1. ZrCrFe [C2/m, monoclinic]: DFT-r2SCAN Cr–Fe nearest-neighbor distance 2.50 angstrom, smallest chromium–chromium separation d<sub>min</sub> 2.52 angstrom, Zr–Fe nearest-neighbor distance 2.92 angstrom
2. Ag<sub>2</sub>UO<sub>2</sub>F<sub>4</sub> [C2/m, monoclinic]: DFT-r2SCAN electric field gradient V<sub>zz</sub> at Ag -5.54 ×10²¹ V/m², asymmetry parameter of the electric field gradient at Ag 0.03, electric field gradient V<sub>zz</sub> at U -93.1 ×10²¹ V/m², asymmetry parameter of the electric field gradient at U 0.51, electric field gradient V<sub>zz</sub> at O 2.59 ×10²¹ V/m², asymmetry parameter of the electric field gradient at O 0.69